Calculated properties

PBEsol gives HfZrN2 (space group P4/mmm) a ΔE_f of -1.96 eV atom⁻¹.

PBEsol predicts that Mg4SnSiO8 (space group F-43m) has a compression modulus of 160 GPa.

r2SCAN gives a neutral vacancy on the oxygen sublattice (VO) (site 1 of 2) in silica (space group P213) (supercell of 24 atoms) an average outward breathing displacement of the defect's nearest neighbours of -0.253 Å.

rev-vdW-DF2 predicts that Hf3S4Se2 (space group C2/m) has a calculated VBM–CBM gap of 0.73 eV.

LDA gives a sheet of SnGeSb4Te8 (space group C2/m) (1 layer) (remark: doubtful: it includes the strain energy of another functional's geometry) a ΔE_f of -0.09 eV atom⁻¹.

r2SCAN gives Hf2N2O (space group I4/mmm) a cell parameter a of 3.981 Å, a unit cell dimension c of 10.82 Å, a density of 7.767 g/cm^3, a mean NN distance of 2.016 Å and a separation of the closest pair of atoms of 1.937 Å.

PBE predicts that a neutral V vacancy in Ta2VC3 (space group P-3m1) (24-atom cell) has a near-Fermi-level density of states (DOS, window half-width ≈ 0.4 eV) of 0.326 states/eV per atom.

B3LYP gives Cd2SiGeAs4 (space group I-4) a calculated VBM–CBM gap of 1.08 eV.

PBE+D3(BJ) predicts that a sheet of PtSTe (space group P3m1) (4 layers) (remark: doubtful) has a workfunction of 4.03 eV.

PBEsol gives the (001) surface of MoAlB MAB phase (space group Cmcm) (10.8 Å film) a mean NN distance of 2.142 Å, a height difference between the highest and lowest nuclei in the film of 9.543 Å and a separation of the closest pair of atoms of 1.747 Å.

r2SCAN gives Mg3ZnSe2S2 (space group Cm) a density of 3.180 g/cm^3, a mean NN distance of 2.433 Å, a cell parameter a of 14.96 Å, a b-axis length of 4.046 Å, a unit cell dimension c of 7.038 Å and a conventional unit cell angle β of 117.9 degrees.

PBE+D3(BJ) predicts that strontium sulfite (space group P21/m) has a calculated widest gap in the density of states around E_F of 4.486 eV and a calculated highest occupied to lowest unoccupied eigenvalue gap of 4.486 eV.

RPBE predicts that SnPbSi4Ge6 (space group C2) (remark: doubtful: it includes the strain energy of another functional's geometry) has a ΔE_f of 0.12 eV atom⁻¹.

LDA predicts that a (001)-oriented surface of Ni3In2Bi2 (space group C2/m) (15.4 Å slab) has a workfunction of 4.16 eV.

PBEsol gives HfSn2N4 (space group P21/m) an average electron effective mass of 0.29 m₀.

PBE gives a freestanding sheet of InGaSe2 an average electron effective mass of 0.17 m₀.

HSE06+D3(BJ) predicts that Li2TaNbO6 (space group R3) (remark: doubtful: it includes the strain energy of another functional's geometry) has a ΔE_mix vs. R3c LiTaO3 and R3c LiNbO3 of 2.073 meV/atom.

PBE gives neutral hydrogen at an interstitial site (H_i) in InGa3Al2N6 (space group P3m1) (supercell size: 36 atoms, reference: pure elements) a formation energy of 1.50 eV.

rev-vdW-DF2 gives antimony on the tellurium site (SbTe) in HfZrSe3Te (space group P3m1) (1 out of 4) a near-Fermi-level density of states (DOS, window half-width ≈ 0.4 eV) of 0.262 states/eV per atom.

PET-OMat-S+D3(BJ) (machine-learned potential) predicts that Nb substituting for Mo in WMoSSe3 (space group P3m1) (1 in 4) has a substitution energy E_sub of -0.65 eV.

LDA predicts that a (001) thin film of potassium chloride (t ≈ 12 Å, outermost K atoms replaced with Tl) has an ionisation energy of 5.58 eV.

r2SCAN gives a neutral vacancy on the tantalum sublattice (VTa) (site 1 of 3) in Ta3Al5 (space group P4/mmm) (supercell of 32 atoms) a near-Fermi-level density of states (DOS, window half-width ≈ 0.4 eV) of 0.460 states/eV per atom.

PBE gives the (010) surface of WMo3 (space group Immm) (4.4 Å film) (remark: doubtful: it includes the strain energy of another functional's geometry) a surface energy of 2.96 J/m^2.

r2SCAN predicts that Al4SbAs3 (space group P-43m) has an empirical Vickers hardness estimate of 6.222 GPa, a polycrystalline longitudinal sound velocity of 5.690 km/s, a transverse elastic wave velocity in the polycrystal of 3.268 km/s and an elastic-constant Debye temperature T_D of 372.3 K.